DFT results

An O atom (bonded to 2 In and 1 Ga at 1.92 to 2.13 Å) in amorphous InGaZnO4 (cooled at 270 K/ps) (defect-free, quenched sample 7) was studied in r2SCAN with semicore states (remark: such values missed their lab check; a learned potential made the glass), where its ¹⁷O quadrupole coupling C_Q (eQV_zz/h) equals 5.67 MHz.
Within LAK on r2SCAN geometries, an O atom (bonded to 2 In and 2 Ga at 1.91 to 2.40 Å) in amorphous In-Ga-Zn oxide (In:Ga:Zn = 2:1:1) (defect-free, quenched sample 4) (remark: such values missed their lab check; a learned potential made the glass) is found to have a ¹⁷O quadrupole coupling C_Q (eQV_zz/h) of 1.08 MHz.
Within HSE06 on r2SCAN geometries, an O atom (bonded to 1 In and 3 Zn; 3.71 Å from the defect) at an O vacancy holding one H (charge -1; as H on metal; the missing O was bonded to 1 In, 1 Ga and 2 Zn; nearest metals Zn at 2.0 Å, Ga at 2.0 Å, In at 2.1 Å, Zn at 2.3 Å and Zn at 3.4 Å) in amorphous In-Ga-Zn oxide (In:Ga:Zn = 1:1:2) (remark: such values missed their lab check; a learned potential made the glass; it may ionize in a larger cell; metals trap two of the electrons, and in HSE06 such forms are almost never as stable as charge +1; the sign means little, as η is near 1) is found to have a ¹⁷O quadrupole coupling C_Q (eQV_zz/h) of -2.34 MHz.
An O atom (bonded to 2 In and 1 Ga at 1.86 to 2.20 Å) in In-Ga-Zn oxide (amorphous, 1:3:2 metal atomic ratio) (defect-free, melt-quenched sample 5) was studied in r²SCAN (remark: such values missed their lab check; a learned potential made the glass), where its ¹⁷O quadrupole coupling C_Q (eQV_zz/h) equals -4.07 MHz and its quadrupolar asymmetry equals 0.39.
Within r²SCAN, an O atom (bonded to 4 In at 2.10 to 2.29 Å) in In-Ga-Zn oxide (amorphous, 4:1:1 metal atomic ratio) (defect-free, melt-quenched sample 4) (remark: such values missed their lab check; a learned potential made the glass; the sign means little, as η is near 1) is found to have a ¹⁷O quadrupole coupling C_Q (eQV_zz/h) of 1.98 MHz and a quadrupolar asymmetry of 0.99.
An O atom (bonded to 1 In and 3 Zn; to 1 In and 2 Zn without the defect; 3.38 Å from the defect) at an O vacancy (charge 0; the missing O was bonded to 1 In and 3 Zn; nearest metals Zn at 1.8 Å, Zn at 1.8 Å, Zn at 1.8 Å, In at 2.2 Å and Zn at 3.1 Å) in amorphous In-Zn mixed oxide with a molar In-to-Zn ratio of 1:3 was studied in LAK on r2SCAN geometries (remark: such values missed their lab check; a learned potential made the glass; includes a lasting rearrangement of the glass), where its ¹⁷O quadrupole coupling C_Q (eQV_zz/h) equals 1.71 MHz.
Within LAK on r2SCAN geometries, an O atom (bonded to 2 In and 2 Zn at 2.00 to 2.25 Å) in amorphous In-Zn mixed oxide with a molar In-to-Zn ratio of 1:1 (defect-free, melt-quenched sample 4) (remark: such values missed their lab check; a learned potential made the glass) is found to have a ¹⁷O quadrupole coupling C_Q (eQV_zz/h) of -1.00 MHz.
Within HSE06 on r2SCAN geometries, an O atom (bonded to 2 In and 1 Ga at 1.84 to 2.15 Å) in amorphous In-Ga-Zn oxide (In:Ga:Zn = 2:2:1) (defect-free, quenched sample 8) (remark: such values missed their lab check; a learned potential made the glass) is found to have a ¹⁷O quadrupole coupling C_Q (eQV_zz/h) of 5.01 MHz.
Within LAK on r2SCAN geometries, an O atom (bonded to 4 In; 3.18 Å from the defect) at an O vacancy (charge +2; the missing O was bonded to 4 In; nearest metals In at 2.3 Å, In at 2.3 Å, In at 2.5 Å, In at 3.0 Å and In at 3.2 Å) in amorphous In-Ga mixed oxide with a molar In-to-Ga ratio of 3:1 (remark: such values missed their lab check; a learned potential made the glass; includes a lasting rearrangement of the glass) is found to have a ¹⁷O quadrupole coupling C_Q (eQV_zz/h) of 3.81 MHz.
Within LAK on r2SCAN geometries, an O atom (bonded to 2 In and 1 Ga; 2.82 Å from the defect) at an O vacancy holding two H (charge 0; as two H on metals; the missing O was bonded to 2 In and 1 Ga; nearest metals Ga at 1.9 Å, In at 2.1 Å, In at 2.2 Å, Ga at 3.6 Å and In at 3.7 Å) in amorphous In-Ga mixed oxide with a molar In-to-Ga ratio of 1:1 (remark: such values missed their lab check; a learned potential made the glass) is found to have a ¹⁷O quadrupole coupling C_Q (eQV_zz/h) of 4.44 MHz.
An O atom (bonded to 3 Ga and 1 Zn; 3.10 Å from the defect) at interstitial H (charge -1; as H on metal; nearest metals Zn at 1.6 Å, Ga at 1.8 Å, Ga at 2.7 Å, Ga at 3.4 Å and Ga at 3.4 Å) in In-Ga-Zn oxide (amorphous, 1:4:1 metal atomic ratio) was studied in LAK on r2SCAN geometries (remark: such values missed their lab check; a learned potential made the glass; usually not the lowest form at this charge; the sign means little, as η is near 1), where its ¹⁷O quadrupole coupling C_Q (eQV_zz/h) equals -2.26 MHz.
An O atom (bonded to 3 In and 1 Zn at 1.89 to 2.44 Å) in In-Ga-Zn oxide (amorphous, 3:2:1 metal atomic ratio) (defect-free, melt-quenched sample 2) was studied in HSE06 on r2SCAN geometries (remark: such values missed their lab check; a learned potential made the glass), where its ¹⁷O quadrupole coupling C_Q (eQV_zz/h) equals 4.02 MHz.
An O atom (bonded to 2 In and 2 Ga; 3.77 Å from the defect) at interstitial H (charge +1; as a hydroxyl; nearest metals Ga at 2.5 Å, Ga at 2.6 Å, Ga at 2.6 Å, In at 2.8 Å and In at 2.9 Å) in amorphous In-Ga mixed oxide with a molar In-to-Ga ratio of 2:1 was studied in LAK on r2SCAN geometries (remark: such values missed their lab check; a learned potential made the glass), where its ¹⁷O quadrupole coupling C_Q (eQV_zz/h) equals -1.69 MHz.